At the r2SCAN meta-GGA level, a lanthanum oxyorthosilicate(20-1) slab (C2/c) (outermost layer half a layer of O, subsurface O) shows a surface energy per unit area of 0.82 J/m2. At the r2SCAN+rVV10 level, a copper(I) sulfate(001) slab (Fddd) (outermost layer CuO2, subsurface S) shows a surface energy per unit area of 0.31 J/m2. At the r2SCAN meta-GGA level, a perovskite ytterbium chromite(100) slab (outermost layer 2 O, subsurface Yb) shows a surface energy per unit area of 1.71 J/m2. At the r2SCAN meta-GGA level, a Fe6Ge5(021) slab (C2/m) (outermost layer 3 Ge, subsurface 2 Fe) shows a surface energy per unit area of 1.19 J/m2. At the r2SCAN meta-GGA level, an Al2SrSi2(10-11) slab (P-3m1) (outermost layer Al, subsurface Si) shows a surface energy per unit area of 0.62 J/m2. At the r2SCAN+rVV10 level, a (001)-oriented surface of botallackite (copper oxychloride) (outermost layer Cl, subsurface H) shows a surface energy per unit area of 0.37 J/m2. At the r2SCAN+rVV10 level, a C8H11NO7(10-1) slab (P-1) (outermost layer H2O, subsurface H2C2O) shows a surface energy per unit area of 0.15 J/m2. According to r2SCAN+rVV10, a Sn4CaTe5(110) slab (I4/mmm) (outermost layer Sn4CaTe5, subsurface Sn4CaTe5) has a surface energy per unit area of 0.36 J/m2. According to r2SCAN+U, the (100) surface of Bi3FeO7 (P21) (ending in 2 Bi over O) has a surface energy per unit area of 0.76 J/m2. According to r2SCAN meta-GGA, a Cu3Mg2Si(10-11) slab (P63/mmc) (outermost layer half a layer of Si, subsurface MgCu) has a surface energy per unit area of 1.51 J/m2. At the r2SCAN+rVV10 level, the (10-10) surface of Tb6FeBi2 (P-62m) (ending in Tb over Bi and Tb) shows a surface energy per unit area of 1.04 J/m2. According to r2SCAN meta-GGA, an InAu2Th(111) slab (Fm-3m) (outermost layer half a layer of In, subsurface Au) has a surface energy per unit area of 1.05 J/m2. According to r2SCAN meta-GGA, a Cr2CuO6(010) slab (P-1) (outermost layer half a layer of Cu, subsurface O) has a surface energy per unit area of 0.37 J/m2. According to r2SCAN meta-GGA, an IrEu2LiO6(010) slab (P21/c) (outermost layer O, subsurface O) has a surface energy per unit area of 1.11 J/m2. At the r2SCAN meta-GGA level, the (100) surface of Ho6Co2Al (Immm) (ending in Ho over Ho and Ho2Co2Al) shows a surface energy per unit area of 1.23 J/m2. According to r2SCAN meta-GGA, a Mn8N(101) slab (I4/mmm) (outermost layer half a layer of N, subsurface 3 Mn) has a surface energy per unit area of 1.38 J/m2. At the r2SCAN+rVV10 level, an AsSe2(110) slab (C2/m) (outermost layer As, subsurface AsSe) shows a surface energy per unit area of 0.31 J/m2. At the r2SCAN meta-GGA level, an Ir3Fe(112) slab (I4/mmm) (outermost layer Ir3Fe, subsurface Ir3Fe) shows a surface energy per unit area of 2.38 J/m2. At the r2SCAN meta-GGA level, a tetragonal magnesium cobalt hydride(100) slab (outermost layer 2 H, subsurface Mg2CoH) shows a surface energy per unit area of 0.88 J/m2. At the r2SCAN+U level, a VCaSrF6(10-12) slab (P-31c) (outermost layer 2 F, subsurface F) shows a surface energy per unit area of 0.57 J/m2. According to r2SCAN meta-GGA, the (011) surface of BaNiSi2 (Pmmn) (ending in Ba over Si) has a surface energy per unit area of 1.17 J/m2. According to r2SCAN meta-GGA, a RuV2(001) slab (I4/mmm) (outermost layer half a layer of Ru, subsurface V) has a surface energy per unit area of 3.22 J/m2. At the r2SCAN meta-GGA level, a Cu3Au-type InPt3(111) slab (outermost layer InPt3, subsurface InPt3) shows a surface energy per unit area of 1.42 J/m2. According to r2SCAN meta-GGA, a RhBa2O4(101) slab (I4/mmm) (outermost layer half a layer of O, subsurface Ba) has a surface energy per unit area of 1.09 J/m2. According to r2SCAN meta-GGA, a Ca3IrC3N3(0001) slab (P63/m) (outermost layer Ca3IrC3N3, subsurface Ca3IrC3N3) has a surface energy per unit area of 0.69 J/m2. At the r2SCAN meta-GGA level, an AlPdTm(101) slab (Pnma) (outermost layer TmPd, subsurface Tm) shows a surface energy per unit area of 1.37 J/m2. At the r2SCAN meta-GGA level, a (10-14)-oriented surface of minrecordite (CaZnC2O6) (outermost layer O, subsurface O and C) shows a surface energy per unit area of 0.50 J/m2. At the r2SCAN meta-GGA level, the (100) surface of Sm2(CN2)3 (C2/m) (ending in N over C) shows a surface energy per unit area of 0.48 J/m2. According to r2SCAN meta-GGA, a Nb2BaN4(010) slab (Cc) (outermost layer N, subsurface Nb) has a surface energy per unit area of 1.53 J/m2. At the r2SCAN+rVV10 level, an AlGaBaTe4(210) slab (P4/nbm) (outermost layer BaTe (out of BaGaAlTe2), subsurface Te, GaAlTe (out of BaGaAlTe2) and Te) shows a surface energy per unit area of 0.45 J/m2. At the r2SCAN meta-GGA level, a CuAu-type InMg(001) slab (outermost layer half a layer of In, subsurface Mg) shows a surface energy per unit area of 0.92 J/m2. According to r2SCAN+rVV10, a SnSb2Te4(10-14) slab (R-3m) (outermost layer half a layer of Sn, subsurface Te) has a surface energy per unit area of 0.37 J/m2.